{"compound": "carbon interstitial (C_i) in the vicinity of the SiO2–4H-SiC(1-100) interface", "system": "at a depth of 5.7 Å in amorphous SiO2 from interface 1, first shell of 1 O + 1 Si for defect charge +2 and 1 O + 2 Si for -2", "method": "DFT-HSE06", "remark": "one site in one model; a metastable level; includes a wider rearrangement of the stack; this method missed its lab check; includes rebonding", "ε_vert(+2 → +1) − E_VBM of 4H-SiC [eV]": 3.07, "Franck-Condon shift in the final state of the +2 → +1 charge transition [eV]": 2.63, "mass-weighted distortion ΔQ (+2/+1) [amu^½ Å]": 21.9}